Sc$_{2}$Rh$_{3}$Pt$_{3}$ (Pmmm) by DFT-r2SCAN => elastic constant (C44) 137 GPa, elastic constant (C55) 137 GPa, elastic constant (C66) 137 GPa
La$_{2}$TaPt$_{3}$Si$_{4}$ (P$\bar{4}$m2) by DFT-r2SCAN => electrons per atom (filled shells, La 5d) 2.2, band centre from the Fermi level (filled shells, La 5d) -3.04 eV, electrons per atom (filled shells, La 4f) 0.2, band centre from the Fermi level (filled shells, La 4f) -2.18 eV, electrons per atom (filled shells, Ta 5d) 4.0, band centre from the Fermi level (filled shells, Ta 5d) -2.45 eV
ordered Sc$_{2}$AgIn$_{0.5}$Ga$_{0.5}$ (R$\bar{3}$m) by DFT-r2SCAN => electrons per atom (filled shells, Sc 3d) 1.8, band centre from the Fermi level (filled shells, Sc 3d) -1.80 eV, electrons per atom (filled shells, Ag 4d) 9.7, band centre from the Fermi level (filled shells, Ag 4d) -5.34 eV, electrons per atom (filled shells, In 5s) 1.3, band centre from the Fermi level (filled shells, In 5s) -6.09 eV
Pd$_{4}$AuSn (C2/m) by DFT-r2SCAN => formation energy -0.34 eV/atom
Pt$_{2}$AuZn$_{3}$ (P4/mmm) by DFT-r2SCAN => mean Bader basin volume (Pt) 18.4 Å³, mean Bader basin volume (Au) 19.5 Å³, mean Bader basin volume (Zn) 10.6 Å³
La2Au3ZnGe4 (P-4m2) by DFT-r2SCAN => mean interband ε2 from 800 to 2500 nm 34
Tl$_{3}$HoSb$_{2}$S$_{6}$ (C2/m), Sb-121 Mossbauer data by r²SCAN+rVV10 => isomer shift against InSb (Sb) -8.54 mm/s, quadrupole coupling (Sb) 0.34 mm/s, field gradient Vzz (Sb) -0.78 ×10²¹ V/m², field gradient's asymmetry (Sb) 0.11
Th$_{3}$Ir$_{2}$Ge$_{4}$ (C2/m) by DFT-r2SCAN => mean Bader charge (Th) 1.86 e, mean Bader charge (Ir) -1.57 e, mean Bader charge (Ge) -0.61 e
MgMnSiO$_{5}$ (P$\bar{1}$) by r²SCAN+U shifted to the HSE06 gap => onset of direct absorption at 1 per μm 3.33 eV, computed onset above band gap 0.12 eV, onset of direct absorption at 10 per μm 3.39 eV, direct absorption at 589 nm 0.00 per μm, efficiency of an ideal solar cell 0.5 μm thick by direct absorption 1.7 %
Li4CuI5 (R3m) by r²SCAN+rVV10 shifted to the HSE06 gap => onset of direct absorption at 1 per μm 3.50 eV, computed onset above band gap 0.01 eV, onset of direct absorption at 10 per μm 5.08 eV, direct absorption at 589 nm 0.00 per μm, efficiency of an ideal solar cell 0.5 μm thick by direct absorption 1.2 %
zinc metavanadate (C2/c) by DFT-r2SCAN => electron mass (along b) 2.0 m_e, electron mass (at 12° from c) 2.9 m_e, electron mass (at 12° from the normal to the bc plane) 11 m_e
Ni$_{2}$PtSi$_{4}$ (R$\bar{3}$m) by DFT-r2SCAN => states at the Fermi level per eV per atom of its element (Ni 3d) 0.20, states at the Fermi level per eV per atom of its element (Pt 5d) 0.20, states at the Fermi level per eV per atom of its element (Si 3p) 0.22
hexagonal NdRh3Si2 (P6/mmm, #191) by DFT-r2SCAN => states at the Fermi level per eV per atom of its element (Nd 5d) 0.24, states at the Fermi level per eV per atom of its element (Rh 4d) 0.20, states at the Fermi level per eV per atom of its element (Si 3p) 0.20
PtTiF$_{6}$ (C2/m) by r²SCAN+rVV10 shifted to the HSE06 gap => refractive index at 589 nm (at 47° from a) 1.75, refractive index at 589 nm (along b) 1.90, refractive index at 589 nm (at 27° from c) 1.91
Ta2Cr3Cu (P63/mmc) by DFT-r2SCAN => bulk modulus 193 GPa
Pd$_{12}$CuAu$_{6}$ (R$\bar{3}$) by DFT-r2SCAN => mean Bader charge (Pd) 0.03 e, mean Bader charge (Cu) 0.30 e, mean Bader charge (Au) -0.10 e